DFT results

* lithium selenate (R-3, No. 148), at 300 kelvin: r2SCAN size of cubic forces relative to harmonic forces in per cent for classical thermal motion 17, four-phonon scattering as a percentage of all scattering of heat-carrying phonons 17, 100 × κC/(κP + κC) 13